harmonic transition-state theory on RPBE//rev-vdW-DF2 predicts that the reaction SiH3N(CH3)2* → SiH2N(CH3)2* + H* on Si-terminated CoSi2(111) precovered with 4.0 (Cp) per nm² (1.49 nm² cell) (remark: an adsorbed state may be short-lived; the layer has a lower arrangement that the search missed; the saddle has no imaginary mode on a rigid slab; the layer rearranges into a higher form than its reference, and a lower one may exist; may be too fast, as any rise to the separated fragments isn't counted; the reactant is unbound in this method, so this means little) has a decadic logarithm of the forward rate coefficient in s⁻¹ at 200 °C of -9.8, a decadic logarithm of the forward rate coefficient in s⁻¹ at 300 °C of -6.2 and a decadic logarithm of the forward rate coefficient in s⁻¹ at 400 °C of -3.8.